{"formula": "VO", "case": "(11-20) film, about 9 Å thick, with S for the outermost O", "xc": "HSE06", "density of states within about 0.2 eV of the Fermi energy [states/eV per atom]": 0.398}
{"formula": "Cu1 Fe3 Ni2 Pd1", "sg": "P1", "xc": "r2SCAN", "average distance between Fe and its 12 nearest neighbours [angstrom]": 2.573}
{"formula": "La2Pt4SnSi3", "sg": "C222", "case": "Ge substituting for Si (5-fold site), 1 in 9", "xc": "HSE06", "substitution energy [eV]": 0.2}
{"formula": "Ag2 La1 Zn1 (10-10)", "sg": "R-3m", "case": "7.9 Å slab", "xc": "r2SCAN", "vacuum work function [eV]": 3.3}
{"formula": "Ca1 Cu2 Se4 Si1", "sg": "I222", "xc": "PET-OMat-S+D3(BJ) (machine-learned potential)", "ΘD (elastic) [K]": 243.6}
{"formula": "La1 Ru1 Zn1", "sg": "P-62m", "xc": "MS-B86bl", "density of states within about 0.2 eV of the Fermi energy [states/eV per atom]": 0.615}
{"formula": "Au2 P1 Rb1 Se4 (010)", "sg": "I222", "case": "4.0 Å slab", "xc": "PET-OMAD-S (machine-learned potential)", "surface formation energy [J/m^2]": 0.1}
{"formula": "Au4 Bi4 O4 S3 Se1", "sg": "Imm2", "xc": "PBEsol", "V/N [Å³ per atom]": 18}
{"formula": "IrInO4", "sg": "P21/c", "case": "(001) surface, 10.5 Å film", "xc": "PBEsol", "surface formation energy [J/m^2]": 1.4}
{"formula": "Sb4 Sc5 Te1", "sg": "I4/m", "xc": "MACE-MPA-0 (machine-learned potential)", "V/N [Å³ per atom]": 26}
{"formula": "Cr1 I3 Rb1 (100)", "sg": "C2/m", "case": "6.8 Å slab", "xc": "r2SCAN", "remark": "doubtful: the cell's symmetry or starting geometry may have kept it from a lower structure", "average nearest-neighbor distance [angstrom]": 3.025, "film thickness measured between the outermost atomic centers [angstrom]": 4.232, "shortest nearest-neighbor distance [angstrom]": 2.771}
{"formula": "NbZnGa", "sg": "P4/nmm", "case": "(100) surface, 3.7 Å film", "xc": "r2SCAN+SOC", "remark": "doubtful", "density of states within about 0.2 eV of the Fermi energy [states/eV per atom]": 0.644}